DFT results

vdW heterojunction of 1L MgCl2 on 1L H-MoTe2 with antiparallel AbA-AcB stacking order, sites labeled bottom to top, uppercase for anions and lowercase for cations, strained to the same lattice parameter / rev-vdW-DF2 (remark: not checked against measurements; sensitive to the choice of valence shells) / relative stacking energy (AbA BaC set to zero): 48.80 meV per unit cell / interlayer spacing d (between the facing atomic planes): 3.921 Å
antiparallel bilayer of SnS2 on H-MoTe2 midway between AbA BaC and AbA CbA stacking, sites labeled bottom to top, uppercase for anions and lowercase for cations, strained to the same lattice parameter / rev-vdW-DF2 (remark: not checked against measurements; rough, as the gap is nearly or fully closed; sensitive to the choice of valence shells) / relative stacking energy (AbA BaC set to zero): 25.63 meV per unit cell / interlayer spacing d (between the facing atomic planes): 3.279 Å
bilayer of PtSSe (S-Pt-Se from the bottom) on H-MoTe2 midway between AbA BaC and AbA CbA stacking, sites labeled bottom to top, uppercase for anions and lowercase for cations, strained to the same lattice parameter / r²SCAN+rVV10 (remark: not checked against measurements) / relative stacking energy (AbA BaC set to zero): 23.47 meV per unit cell / interlayer spacing d (between the facing atomic planes): 3.335 Å / electrostatic potential offset between vacuum plateaus (top minus bottom): 422.7 mV
vdW heterojunction of 1L HfS2 on 1L H-MoTe2 with antiparallel AbA-AcB stacking order, sites labeled bottom to top, uppercase for anions and lowercase for cations, strained to the same lattice parameter / LDA (remark: not checked against measurements; rough, as the gap is nearly or fully closed) / relative stacking energy (AbA BaC set to zero): 63.92 meV per unit cell / interlayer spacing d (between the facing atomic planes): 3.693 Å / electrostatic potential offset between vacuum plateaus (top minus bottom): -363.2 mV
an antiparallel bilayer of PtS2 on H-MoTe2 in AbA CbA stacking, sites lettered from the bottom, anions in capitals, strained to a common lattice / LDA (remark: not checked against measurements) / relative stacking energy (AbA BaC set to zero): 11.94 meV per unit cell / interlayer spacing d (between the facing atomic planes): 2.890 Å / electrostatic potential offset between vacuum plateaus (top minus bottom): -451.2 mV / in-plane rigid-layer mode frequency: 21.9 cm-1 / LB mode frequency (rigid-layer approximation): 23.7 cm-1